Simulation summary

Compound; Space group; System; Theory; Result
ScFe2; Fd-3m; -; GGA-PBEsol; lowest zone-centre optic mode frequency (negative when imaginary) 195.7 1/cm
Cs2LiScCl6; R-3m; +2.4% biaxial strain in the (10-10) plane; GGA-PBEsol; "energy relative to the unstrained structure 3.688 meV atom⁻¹; mean in-plane stress σ_∥ (positive = tensile) 0.882 GPa"
HfTa3Si4; Pmmn, orthorhombic; -; GGA-PBEsol; electronic DOS in a window of about ±0.4 eV centered on the Fermi energy 0.424 states/eV per atom
WPdGe; P-62m, hexagonal; -; GGA-PBE; "density 13.03 g/cc; average nearest-neighbour interatomic distance 2.498 Å; unit-cell parameter a 6.326 Å; c-axis lattice parameter 4.004 Å; mean bond length between the W site and its 11 nearest neighbours 2.878 Å"